Computed values

At the MACE-MPA-0 (machine-learned potential) level, Al3ZnSc2 [Pmm2, no. 25] shows an E_f of -0.46 eV/atom. At the mBEEF level, TaZrC [R3m, no. 160] (remark: doubtful: it includes the strain energy of another functional's geometry) shows an E_f of -0.56 eV/atom. According to r2SCAN+rVV10, Ni2CuGa4 [I4/mmm] has an E_f of -0.22 eV/atom. According to MACE-MPA-0 (machine-learned potential), cobalt monoboride [Cmcm, no. 63] has an E_f of -0.33 eV/atom. At the r2SCAN+SOC level, In2PSb [Cm, no. 8] shows an E_f of -0.28 eV/atom. According to r2SCAN+SOC, SnZn2SiSbAs3 [P1, no. 1] has an E_f of -0.20 eV/atom. At the SevenNet-0 (machine-learned potential) level, Ti2S3Te [P3m1, no. 156] (remark: doubtful: it includes the strain energy of another functional's geometry) shows an E_f of -1.17 eV/atom. At the DFT-LDA level, Au2CaSrP2 [Imm2, no. 44] shows an E_f of -0.97 eV/atom. According to PET-MAD-S 1.6 (machine-learned potential), Pb3GeTe8 [P422, no. 89] has an E_f of -0.18 eV/atom. At the DFT-LDA level, CdMgBe2Se4 [I-4, no. 82] shows an E_f of -0.83 eV/atom. According to r2SCAN+SOC, HfTiN2 [R-3m, no. 166] has an E_f of -1.89 eV/atom. According to SevenNet-l3i5 (machine-learned potential), Bi2Hf [P4/nmm, no. 129] has an E_f of -0.02 eV/atom. At the LAK level, AlLa3O [P4/mmm, no. 123] shows an E_f of -1.34 eV/atom. At the r2SCAN+rVV10 level, AgNiIrBa [R3m, no. 160] shows an E_f of 0.06 eV/atom. At the r2SCAN meta-GGA level, CeNa2CsCl6 [R3, no. 146] shows an E_f of -2.36 eV/atom. At the r2SCAN meta-GGA level, LiHfPtTl [F-43m] shows an E_f of -0.60 eV/atom. At the DFT (PBEsol) level, InAsO4 [I41/a] shows an E_f of -1.43 eV/atom. Experiment gives InAsO4 (phase not stated) a formation enthalpy of -233.8 kcal/mol (298 K). According to r2SCAN meta-GGA, SnMn3Nb2 [R-3m, no. 166] has an E_f of 0.04 eV/atom. At the DFT-LDA level, potassium yttrium tetrafluoride [P4/mmm, no. 123] shows an E_f of -3.97 eV/atom. According to DFT (PBEsol), Ir2WNb [Pmmm, no. 47] has an E_f of -0.41 eV/atom. At the DFT-LDA level, chalcopyrite copper gallium diselenide shows an E_f of -0.45 eV/atom. In experiments on CuGaSe2 (I-42d), the formation enthalpy is -0.8203 eV/atom. At the HSE06 hybrid DFT level, Zn3AuMg2 [R-3m, no. 166] (remark: doubtful: it includes the strain energy of another functional's geometry) shows an E_f of -0.29 eV/atom. At the optB88-vdW level, Al2In3PSb4 [R3m, no. 160] shows an E_f of -0.18 eV/atom. According to r2SCAN meta-GGA, Ga5AlN6 [Cmmm] has an E_f of -0.38 eV/atom.